Within r²SCAN, Al$_{i}$ in S$_{3}$SeZn$_{4}$ [P$\bar{4}$3m, No. 215] (alloy with ordered site occupancies) is found to have a nearest-neighbour Al–S distance, charge state +3 of 2.24 Å and a nearest-neighbour Al–S distance, charge state -1 of 2.20 Å.